Calculated properties

beta-Ga2O3 (C2/m, no. 12), Vac_Ga–In_Ga pair, charge -2, spin 1/2, on the Ga site with 4 O at a mean 1.84 Å and the Ga site with 6 O at a mean 2.00 Å, about Cs symmetry, nucleus: Ga with 6 O at 1.93 to 2.06 Å, part of the defect, 3.59 Å from the atom with the most spin
functional: r2SCAN on HSE06 geometries
remark: the isotropic part lacks core polarization; in a test radical the isotropic part was over 25% off the all-electron value
A_iso(⁶⁹Ga): -3.01 MHz
axial hyperfine coupling constant b of ⁶⁹Ga (with A∥ = a + 2b): 0.43 MHz

wurtzite ZnO (P63mc), Pd on Zn's site, in its lowest form at each charge
functional: HSE06 hybrid DFT
remark: not checked against measurements
(+/0) defect level above the top of the valence band: 1.18 eV
∂(ε(+1/0) − E_VBM)/∂P: -10 meV/GPa
pressure coefficient of E_C − ε(+1/0): 26 meV/GPa

amorphous TiO2, reaction Ti-O + HBr → Ti-Br + H-O of one molecule with one Ti-O bond, lowest found in a search over such bonds
functional: r2SCAN on r2SCAN+rVV10 geometries
remark: the same calculation in r2SCAN+rVV10 missed its lab check on reaction energies; a learned potential made the glass; the search is unsure in glasses with a metal; the attacked bond doesn't fully break
reaction energy relative to the gas-phase molecule and the pristine glass (negative = exothermic): -0.05 eV

surface site with coordination number 5 on α-AlF3(01-12), ligand transfer F* + Sn(acac)2 → acac* + SnF(acac), which hands acac to a top Al atom (originally bonded to 5 F), 1.92 nm² cell
functional: r2SCAN+rVV10
remark: not checked against measurements
relative energy of the most stable bound configuration found, referenced to the separated reactants: -4.31 eV
energy change from the most tightly bound state found to the separated products: 2.82 eV

perovskite CaTiO3 with 1 Bi for Ca and 1 Sc for Ti in 8 formula units, one quasi-random cell, stress-free, space group P1, pseudocubic axes a ≤ b ≤ c
functional: PBEsol on r2SCAN+rVV10 geometries
remark: not checked against measurements
mean Born dynamical charge of calcium in the a direction: 2.47 e
site-averaged b-axis Born effective charge of calcium: 2.52 e
mean Ca Born charge Z* parallel to the c axis: 2.48 e
mean Born dynamical charge of bismuth in the a direction: 4.62 e
site-averaged b-axis Born effective charge of bismuth: 4.35 e
mean Bi Born charge Z* parallel to the c axis: 5.02 e

baddeleyite (O2Zr), N_O–N_O pair, charge +1, spin 1/2, on the O site with 3 Zr at a mean 2.09 Å and the O site with 3 Zr at a mean 2.09 Å, about C1 symmetry, nucleus: O with 3 Zr at 2.06 to 2.12 Å, 2.74 Å from the atom with the most spin
functional: PBEsol on HSE06 geometries
a_iso(¹⁷O): -5.47 MHz
¹⁷O dipolar hyperfine coupling T (A∥ = a_iso + 2T): -3.44 MHz
e²qQ/h for ¹⁷O: -0.67 MHz
Voronoi spin population of the atom: 0.022 electrons

N on O's site with added F near the interface of amorphous HfO2 on amorphous In2O3, 0.6 Å into the amorphous In2O3 from interface 1
functional: HSE06 hybrid DFT
remark: one site in one model; includes a wider rearrangement of the stack; an unsure charge correction; the defect moves or rebonds away from this site; its depth differs with its charge; not checked against measurements
binding energy of F relative to a free F atom (positive if bound), Fermi level at the VBM of amorphous In2O3: 2.08 eV
binding energy of F relative to a free F atom (positive if bound), Fermi level at midgap of amorphous In2O3: 3.10 eV
binding energy E_b referenced to an isolated F atom, positive for a bound state, for the Fermi level at the conduction band minimum of amorphous In2O3: 4.11 eV

clean Al(111), C atom (in C4H10Ga; bonded to 2 H, C and Ga; one of 2 alike) of reacted GaEt3 (split into C4H10Ga (on Al) and C2H5 (on Al)), coverage 0.91 per nm²
functional: r2SCAN+rVV10
remark: other products may be lower
minimum bond distance r_min(C–H): 1.09 Å
C-H bond length (max): 1.10 Å
length of the C–C bond: 1.53 Å
length of the C–Ga bond: 2.00 Å
height above the topmost non-hydrogen atom of the adsorbate-free surface: 3.5 Å

Sn_5/1T-PtSe2 (monolayer), unreacted with the surface
functional: r2SCAN+rVV10
remark: this method missed its lab check
heaped or upright form energy, taken relative to the flat-lying form: -0.19 eV

thermal ALD of CuAl on Al/Cu-terminated η2-CuAl(001) (axes b < c < a) from Cu(acac)2, then Al(CH3)3, doses: 10 Pa for 2 s then 100 Pa for 10 s, with 5 s purges, acac: acetylacetonate
functional: a mean-field microkinetic model on optB88-vdW//rev-vdW-DF2 (worse than guessing on published processes)
remark: this model missed its lab check; growth from the precursor alone may be false; the precursor already loosens a ligand as it lands; the model has no sink for the precursor's carbon, so any that stays limits growth; saturation is unsure, as dense layers rebuild the surface; no growth of CuAl, with solid Al2O3 favoured; that may be false, as this functional puts deposition too far uphill
net GPC (Al, 100 °C): 0.00 atoms/nm²
net GPC (Cu, 100 °C): 0.00 atoms/nm²
net GPC (Al, 200 °C): 0.00 atoms/nm²
net GPC (Cu, 200 °C): 0.00 atoms/nm²

gas-phase formation of InH3 and SiH3Cl from InH2Cl and SiH4 via ligand exchange
functional: CCSD(T)//ωB97X-D3(BJ)
remark: not checked against measurements; its basis overbinds saddles with such heavy atoms, so the barrier is probably too low
enthalpy of activation at 298 K (singlet pathway, from separated reactants): 78.0 kJ/mol

an O vacancy with added N near the interface of amorphous HfO2 on amorphous SiO2, 0.3 Å into the amorphous HfO2 from interface 1
functional: r2SCAN meta-GGA
remark: one site in one model; not checked against measurements
dissociation energy for release of a free N atom, defect charge q = +1 in both initial and final states: 4.12 eV
dissociation energy for release of a free N atom, defect charge q = 0 in both initial and final states: 5.07 eV
binding energy E_b referenced to an isolated N atom, positive for a bound state, for the Fermi level at the conduction band minimum of amorphous HfO2: 8.69 eV